Computed values

RaAs2O6 (P-31m) / PET-MAD-S 1.6 (machine-learned potential) / elastic constant C44 46.30 GPa / Poisson's ratio (Hill average) 0.281 / longitudinal speed of sound in a polycrystal 5.370 km/s / transverse speed of sound in a polycrystal 2.966 km/s / elastic Debye temperature 408.2 K
Hf2Ir2BiSb (P-4m2) / PET-OMAD-S (machine-learned potential) / elastic constant C44 55.82 GPa / Poisson's ratio (Hill average) 0.342 / longitudinal speed of sound in a polycrystal 4.005 km/s / transverse speed of sound in a polycrystal 1.961 km/s / elastic Debye temperature 237.4 K
ZnHg2Te3 (I-4m2) / Stillinger-Weber (force field) / elastic constant C44 17.68 GPa / Poisson's ratio (Hill average) 0.344 / longitudinal speed of sound in a polycrystal 3.006 km/s / transverse speed of sound in a polycrystal 1.465 km/s / elastic Debye temperature 154.6 K
MgV2Rh3 (P4/mmm) / PET-OMat-S (machine-learned potential) / elastic constant C44 87.14 GPa / Poisson's ratio (Hill average) 0.299 / longitudinal speed of sound in a polycrystal 5.411 km/s / transverse speed of sound in a polycrystal 2.896 km/s / elastic Debye temperature 396.5 K
CaHfAu₂ (P4/mmm) / PET-OMat-S (machine-learned potential) / elastic constant C44 27.52 GPa / Poisson's ratio (Hill average) 0.337 / longitudinal speed of sound in a polycrystal 3.063 km/s / transverse speed of sound in a polycrystal 1.518 km/s / elastic Debye temperature 180.9 K
NaAgYInI6 (R3) / PET-OMat-S (machine-learned potential) / elastic constant C44 4.89 GPa / highest zone-centre vibration of the computed cell 149.2 cm⁻¹ / energy of mixing from Na2YInI6 and Ag2YInI6 in the R3 structure 0.779 meV/atom / Poisson's ratio (Hill average) 0.375 / longitudinal speed of sound in a polycrystal 2.109 km/s / transverse speed of sound in a polycrystal 0.942 km/s
Zr₄NiSn (I422) / MACE-MPA-0 (machine-learned potential) / elastic constant C44 37.10 GPa / Poisson's ratio (Hill average) 0.350 / longitudinal speed of sound in a polycrystal 4.671 km/s / transverse speed of sound in a polycrystal 2.244 km/s / elastic Debye temperature 272.9 K
Pd₂AuAl (P4/mmm) / PET-OMat-S (machine-learned potential) / elastic constant C44 61.46 GPa / Poisson's ratio (Hill average) 0.356 / longitudinal speed of sound in a polycrystal 4.215 km/s / transverse speed of sound in a polycrystal 1.994 km/s / elastic Debye temperature 267.8 K